Computed values

Calculations on tetragonal Ti<sub>4</sub>Sr<sub>3</sub>BaO<sub>12</sub> (I4mm) with DFT-r2SCAN yield a powder SHG coefficient of 9.71 pm/V, a maximum SHG coefficient d for parallel pump and harmonic polarizations of 13.3 pm/V and a Miller's rule coefficient Δ of 0.105 pm/V. With DFT-r2SCAN, we obtain for MgZrWO6 (P42nm) a powder SHG coefficient of 2.66 pm/V, a maximum SHG coefficient d for parallel pump and harmonic polarizations of 6.54 pm/V and a Miller's rule coefficient Δ of 0.046 pm/V. Calculations on tetragonal InCo<sub>2</sub>Nb<sub>2</sub>Sb (I-42d) with DFT-r2SCAN yield a powder SHG coefficient of 74.4 pm/V, a maximum SHG coefficient d for parallel pump and harmonic polarizations of 102 pm/V and a Miller's rule coefficient Δ of 0.007 pm/V. Calculations on monoclinic In<sub>3</sub>AsP<sub>2</sub> (Cc) with DFT-r2SCAN yield a powder SHG coefficient of 88.3 pm/V, a maximum SHG coefficient d for parallel pump and harmonic polarizations of 121 pm/V and a Miller's rule coefficient Δ of 0.103 pm/V. Calculations on orthorhombic Al<sub>4</sub>SrBaO<sub>8</sub> (Imm2) with DFT-r2SCAN yield a powder SHG coefficient of 0.52 pm/V, a maximum SHG coefficient d for parallel pump and harmonic polarizations of 0.70 pm/V and a Miller's rule coefficient Δ of 0.079 pm/V. Calculations on LiMg(NH3)2(BH4)3 (P63/m) with DFT-r2SCAN yield a powder SHG coefficient of 0.00 pm/V and a maximum SHG coefficient d for parallel pump and harmonic polarizations of 0.00 pm/V. With DFT-r2SCAN, we obtain for BaCuPS4 (I-4) a powder SHG coefficient of 34.0 pm/V, a maximum SHG coefficient d for parallel pump and harmonic polarizations of 46.5 pm/V and a Miller's rule coefficient Δ of 0.438 pm/V. Calculations on YAB (YAl<sub>3</sub>B<sub>4</sub>O<sub>12</sub>) with DFT-r2SCAN yield a powder SHG coefficient of 1.28 pm/V, a maximum SHG coefficient d for parallel pump and harmonic polarizations of 1.85 pm/V and a Miller's rule coefficient Δ of 0.142 pm/V.